DFT results

compound, symmetry, system, functional, remark, result
rhombohedral Mn2Cr3FeO8, R-3m, "neutral O vacancy defect (next to 3 Cr and 1 Mn), 28 atoms per supercell", r2SCANh, doubtful, calculated maximum gap around the Fermi energy 1.231 eV
monoclinic IrNiO4, P2/c, "(001) facet, 5.0-Å-thick slab", r²SCAN, -, E_vac − EF 6.0 eV
monoclinic MgCu2SiS2TeSe, Cm, -, optPBE-vdW, -, calculated band gap 0.9 eV
trigonal MgZn2O3, P-3m1, "(11-20) facet, 9.0-Å-thick slab", PBEsol, -, valence band maximum below the vacuum level 5.0 eV
triclinic Si3C, P-1, -, rMS-RPBEl, -, electronic DOS in a window of about ±0.4 eV centered on the Fermi energy 0.196 states/eV per atom
Sc2ZrN2, R-3m, "In substituting for Sc, 1 in 14", MS-PBEl, -, electronic DOS in a window of about ±0.4 eV centered on the Fermi energy 0.496 states/eV per atom
monoclinic PdAu, C2/m, "neutral O in an interstitial position, palladium-rich, 36 atoms/cell", mBEEF, doubtful: it includes the strain energy of another functional's geometry, defect formation energy 0.7 eV
monoclinic MgCd2ZnTe3S, Cm, -, SCAN+rVV10, -, heat of formation -0.7 eV/atom
rhombohedral HfZrCS, R3m, -, MACE-MPA-0 (machine-learned potential), -, wavenumber of the lowest-lying optical phonon at the Brillouin zone centre (negative if imaginary) 128.5 cm⁻¹
monoclinic Al8P3As4Sb, Pm, "neutral Sb vacancy defect, 64 atoms per supercell", DSH, doubtful, calculated maximum gap around the Fermi energy 0.829 eV
monoclinic Nb6AsPS12, Pm, -, PBEsol, -, heat of formation -0.8 eV/atom
orthorhombic GaAsO4, C222_1, "(110) facet, 10.0-Å-thick slab", r²SCAN, -, ⟨dNN⟩ 1.714 Å; film thickness (nucleus to nucleus) 7.167 Å
trigonal CdI2, P-3m1, "Zn incorporated on the Cd sublattice (site 3 of 3), 1 of 12 replaced", rev-vdW-DF2, -, energy of substitution 0.3 eV
orthorhombic TiCo2NiSi2, Pmn2_1, "(100) facet, 7.2-Å-thick slab", OFR2, -, E_vac − EF 4.6 eV
hexagonal Hf4AuZnC2, P-6m2, "(11-20) facet, 6.5-Å-thick slab", HSE06, doubtful: it includes the strain energy of another functional's geometry, E_surf 2.1 J/m^2
trigonal Sc9Ga3O2, P-3m1, "Al incorporated on the Ga sublattice (site 2 of 2), 1 of 6 replaced", r2SCAN+SOC, -, electronic DOS in a window of about ±0.4 eV centered on the Fermi energy 0.837 states/eV per atom
rhombohedral Y4Cu2ZnGa, R-3m, "Pb incorporated on the Ga sublattice, 1 of 4 replaced", r²SCAN, -, electronic DOS in a window of about ±0.4 eV centered on the Fermi energy 0.682 states/eV per atom
Nb5Au, Cmmm, -, HSEsol, -, electronic DOS in a window of about ±0.4 eV centered on the Fermi energy 0.707 states/eV per atom
Be2Zn2CdSSe4, Imm2, -, PBEsol, -, conduction-band effective mass 0.16 m_0
monoclinic TaVMo2S6Se2, Pm, -, SevenNet-l3i5 (machine-learned potential), doubtful: it includes the strain energy of another functional's geometry, mixing enthalpy with respect to R3m TaMoS3Se and R3m VMoS3Se 1.808 meV/atom
monoclinic Cd3HgSe4, Cm, -, HSE06, -, hole effective mass (harmonic mean over directions) 0.194 m_0
C1b NiMnSb, -, "Pt incorporated on the Ni sublattice, 1 of 8 replaced", PBEsol, -, energy of substitution -0.2 eV
tetragonal InAl8, I4/mmm, "neutral In antisite on the Al site (next to 10 Al and 2 In), aluminum-rich, 27 atoms/cell", r2SCAN+SOC, -, defect formation energy -0.1 eV
orthorhombic MgCu2SnSe4, Pmn2_1, "(010) facet, 14.0-Å-thick slab", optB88-vdW, -, E_vac − EF 5.1 eV
trigonal Cd2HgSeTe2, P3m1, "Sb incorporated on the Se sublattice (site 1 of 2), 1 of 6 replaced", r²SCAN, -, calculated maximum gap around the Fermi energy 0.312 eV; calculated highest occupied to lowest unoccupied eigenvalue gap 0.000 eV
monoclinic Cs2PuO2Cl4, C2/m, "(001) facet, 11.8-Å-thick slab", PBEsol, -, E_surf 0.1 J/m^2
rhombohedral La2RuZn3, R-3m, "neutral La antisite on the Ru site, 24 atoms per supercell", BEEF-vdW, -, electronic DOS in a window of about ±0.4 eV centered on the Fermi energy 0.748 states/eV per atom
orthorhombic Nb2MoSiGe, Pmc2_1, -, vdW-DF2, -, heat of formation -0.2 eV/atom
monoclinic CuGaTeS, Cc, -, LDA, doubtful: it includes the strain energy of another functional's geometry, mixing enthalpy with respect to I-42d CuGaTe2 and I-42d CuGaS2 30.85 meV/atom
monoclinic ZrTi2Al5, C2/m, -, PBEsol+DMFT, -, largest persistent d-electron local moment in the paramagnet 0.257 μB; largest unscreened (instantaneous) d-shell local moment 1.653 μB
orthorhombic AuSn, Pnma, "(100) facet, 4.3-Å-thick slab", LDA, -, electronic DOS in a window of about ±0.2 eV centered on the Fermi energy 0.509 states/eV per atom
monoclinic CsRbHOCl, Cm, "(010) facet, 8.6-Å-thick slab", HSEsol, -, calculated band gap 4.1 eV